| Formula | Space group | System | Functional | Remark | Result |
|---|---|---|---|---|---|
| β-Si3N4(0001) covered with NH2 (6.0 nm⁻²) and NH (6.0 nm⁻²) | - | band of the twist of NH2 bonded to two Si (mixed with the Mo-N stretch of N bonded to Mo and Si; one mode per cell) at the reacting site before the step N-MoF5* + N2H4 → N-MoF4(NHNH2)* + HF (earlier: MoF6 binds at N-H and loses F as HF; one surface proton had also moved), 1.5 nm² surface cell | r²SCAN+rVV10 | not checked against measurements | out-of-plane IR intensity per cell 46 km/mol |
| (321) TB in β-Sn | - | - | r2SCAN | not checked against measurements; r2SCAN puts another bulk phase lower; the work of separation may be too high; the cut leaves faces that lie above the crystal's plain ones; the boundary is a wide layer | work of separation of the interface 0.86 J/m^2 |
| isolated system of one neutral bromine atom and one neutral indium atom | - | spin treatment: unrestricted, state: lowest found | scalar-relativistic r²SCAN | - | ⟨S²⟩ at 0.3 Å 2.00; ⟨S²⟩ at 0.35 Å 0.00; ⟨S²⟩ at 0.4 Å 2.00; ⟨S²⟩ at 0.45 Å 2.18; ⟨S²⟩ at 0.5 Å 2.33; ⟨S²⟩ at 0.6 Å 2.01 |
| amorphous oxide with a metal composition of In:Ga:Zn = 1:2:1 | - | O atom (bonded to 2 In and 1 Ga; 3.96 Å from the defect) at interstitial H (charge -1; as H on metal; nearest metals Ga at 1.7 Å, In at 2.1 Å, In at 2.4 Å, Zn at 2.8 Å and In at 3.0 Å) | HSE06 on r²SCAN geometries | such values missed their lab check; a learned potential made the glass; usually not the lowest form at this charge; includes a lasting rearrangement of the glass | oxygen-17 quadrupolar coupling C_Q 5.80 MHz |
| tetragonal-phase Hf0.5Zr0.5O2 with space group P42/nmc | - | polar-phase (101) in-plane lattice, ε∥ = -3%, this phase in its lowest-energy epitaxial orientation, single quasirandom Hf16Zr16O64 supercell | PBEsol | not checked against measurements | short lattice constant of the pseudocubic cell 4.883 Å; intermediate pseudocubic lattice parameter 5.098 Å; longest pseudocubic axis 5.208 Å |
| gaseous CuCl(thf) | - | name: chloro(tetrahydrofuran)copper | ωB97X-D3(BJ) | - | Cu–Cl distance 2.085 Å; Cu–O distance 1.938 Å; θ_Cl-Cu-O 180 degrees |
| tetragonal WSi2(112) slab with one atom of its terminating Si plane replaced by C | - | structural relaxation displaces carbon from the site | rev-vdW-DF2 | - | C z-coordinate relative to the top atoms of the clean slab (positive towards vacuum) -1.26 Å; displacement Δr of C from its nominal lattice site 1.75 Å; shortest d(C–Si) 1.89 Å; Bader net atomic charge Q(C) -2.19 e; largest host-lattice atomic displacement u_max 0.36 Å |
| MgAl2O4 spinel | Fd-3m | Co on Mg's site | r2SCAN | - | minimum Co–O interatomic distance in charge state +1 1.87 Å; distance of the Co atom from the lattice site, charge +1 0.00 Å; minimum Co–O interatomic distance in charge state 0 1.95 Å; distance of the Co atom from the lattice site, charge 0 0.00 Å; minimum Co–O interatomic distance in charge state -1 1.90 Å; distance of the Co atom from the lattice site, charge -1 0.18 Å |
| gaseous SiMe3(StBu) | - | name: (tert-butanethiolato)trimethylsilane | ωB97X-D3(BJ) | - | Si(center)–C(ligand) distance 1.872 Å; Si–S distance 2.140 Å; θ_min(C–Si–C) 109 degrees; maximum C-Si-C angle 110 degrees; smallest angle subtended at silicon by its carbon and sulfur neighbours 102 degrees; largest C–Si–S bond angle 114 degrees |
| initially bare Ir(111), after adsorbing 5.2 H per nm² | - | 0.76 nm² cell | RPBE//r²SCAN+rVV10 | r2SCAN+rVV10 missed its lab check on level shifts | electronic work function 5.32 eV; modification-induced work function change, ΔΦ -0.04 eV |
| rutile TiO2 | - | (100) film strained 50% of the way to the lattice of RhO2, space group Pnn2 | r²SCAN+rVV10 | not checked against measurements | mean distance between titanium and its coordinating neighbours 1.959 Å; shortest nearest-neighbour bond length at Ti sites 1.925 Å; effective number of nearest neighbors around Ti 5.9; greatest distance of any Ti atom from its ideal site 0.05 Å; greatest distance of any O atom from its ideal site 0.01 Å |
| tetragonal (P42/nmc) ZrO2 with Mg on 3.12% of the cation sites and compensating vacancies on 1.56% of the O sites | - | clamped to the polar phase's (001) plane at -2% biaxial strain, in its own lowest orientation, one quasi-random Zr31MgO63 cell | LDA | not checked against measurements | short lattice constant of the pseudocubic cell 4.914 Å; intermediate pseudocubic lattice parameter 5.060 Å; longest pseudocubic axis 5.099 Å |
| O-deficient, In-doped monoclinic HfO2 (P21/c), 6.25% of cation sites holding In and 1.56% of O sites empty for charge neutrality | - | σ = 0, single SQS configuration, Hf30In2O63 | LDA | - | average clamped static dielectric constant 17.2; smallest principal component of the clamped static dielectric tensor 14.2; middle principal static relative permittivity at fixed strain 17.9; largest eigenvalue of the static dielectric tensor at fixed strain 19.4 |
| an isolated pair of neutral Ca and Hf atoms | - | lowest electronic state found | scalar-relativistic r²SCAN | - | highest occupied molecular orbital energy at a separation of 0.3 Å -4.67 eV; highest occupied molecular orbital energy at a separation of 0.35 Å -4.46 eV; highest occupied molecular orbital energy at a separation of 0.4 Å -5.36 eV; highest occupied molecular orbital energy at a separation of 0.45 Å -5.16 eV; highest occupied molecular orbital energy at a separation of 0.5 Å -5.13 eV; highest occupied molecular orbital energy at a separation of 0.6 Å -4.86 eV |
| (100)-oriented Si slab with a 2×1 reconstruction and every dimer atom singly terminated by Cl | - | one impact of a neutral 5 eV Cl atom, incident along the normal, aimed at a point 0.1 Å from the highest Si atom, on a line that passes 0.75 Å from Cl 1.9 Å above the top and 0.10 Å from Si at the top, slab at 0 K | r²SCAN+rVV10 on r²SCAN geometries | not checked against measurements; one trajectory, not a mean | lasting energy change (of the relaxed slab holding the Cl and whatever left it, at rest, over the untouched slab and the free projectile) -1.52 eV |
| RuCp2 adsorbed on bare cubic TaN(100), distorted | - | undissociated, 0.65 molecules/nm² | rev-vdW-DF2 | the same calculation in r2SCAN+rVV10 missed its lab check; the thin slab distorts; the surface is metastable, as it has a lower form | electronic adsorption energy ΔE_ads, exothermic negative -0.66 eV |
| gaseous SnCl(NH2)2⁻ | - | singlet, anion of: diamidochlorotin | ωB97X-D3(BJ) | - | vibrational zero-point energy 1.367 eV; lowest harmonic wavenumber ν̃_min 80 cm-1; highest harmonic vibrational frequency 3592 cm-1 |
| H-terminated Si0.5Ge0.5(100)-(2×1) (one H per dimer atom) | - | reaction Si-H* + SiH2Cl2 → Si-Cl* + SiH3Cl, 1.22 nm² surface unit cell, gas-phase pressure of 10 Pa | transition-state theory on r²SCAN+rVV10 | this method missed its lab check on sticking probabilities; one random arrangement of the alloy; with estimated vibrations | lg(A/s⁻¹) for the forward reaction of the adsorbed reactant, T = 250 °C 12.1; lg(k/s⁻¹) for the reaction starting from the adsorbed state, 250 °C -1.9 |
| non-crystalline InGaZnO4 formed by cooling at 270 kelvin per picosecond | - | Zn atom (bonded to 4 O at 1.92 to 2.06 Å), quenched structure 1, no defects | HSE06 on r²SCAN geometries | such values missed their lab check; a learned potential made the glass | nuclear quadrupole coupling constant C_Q of ⁶⁷Zn 18.4 MHz |
| clean GaAs(001)-c(4×4)β | - | reaction PH3(g) → PH2* + H* (dissociative adsorption) at the two atoms of one dimer (bare As and bare As), the dimer is the middle one of its block, 1.28 nm² cell | transition-state theory on rev-vdW-DF2//r²SCAN+rVV10 | r2SCAN+rVV10 missed its lab check on barriers | log10(rate/s⁻¹) per free site from the gas at 1 Torr, 400 °C -9.0; log10(rate/s⁻¹) per free site from the gas at 1 Torr, 550 °C -6.8; log10(rate/s⁻¹) per free site from the gas at 1 Torr, 700 °C -5.2; base-10 logarithm of the rate constant (s⁻¹) at 400 °C, with the adsorbed state as the initial state -1.3; base-10 logarithm of the rate constant (s⁻¹) at 550 °C, with the adsorbed state as the initial state 1.1 |
| reaction in which the F⁻ anion, accompanied by the NH4⁺ cation, splits the Si–C bond of Si(OH)3–CH3 (a cluster model of a low-dielectric-constant organosilicate) in water | - | 3 extra explicit H2O, [preassociated etchant] = 1 M, associative mechanism | PBE0-D3(BJ)/SMD//B3LYP-D4 | this method missed its lab check; the change with temperature is unreliable | log10 of the pseudo-first-order Eyring rate constant per bond in s⁻¹ at 80 °C and 1 mol/L preassociated etchant -12.7 |
| the reaction TiCp(NH)Cl2* → TiCpNCl2* + H* on N/Ti-terminated TiN(100) | - | - | r²SCAN+rVV10//rev-vdW-DF2 | this method puts whole depositions too far uphill | ΔrE for separately adsorbed species 0.45 eV |
| Al7BN8 | Cm | Mg on Al's site, an ordered alloy, on the 4b site with 4 N neighbours at a mean 1.90 Å | r2SCAN | - | QTAIM charge of the Mg atom with the defect in the +2 charge state 1.69 e; QTAIM charge of the Mg atom with the defect in the -1 charge state 1.69 e |
| substitutional Ti at a top-layer Si site of Co/Si-terminated CoSi(100) | - | - | r²SCAN+rVV10 on rescaled rev-vdW-DF2 geometries | the same calculation in rev-vdW-DF2 missed its lab check on pure metals; the slab may have a lower magnetic state | E_seg (vs. equivalent site 4.4 Å deep, negative when this site is preferred) -0.06 eV |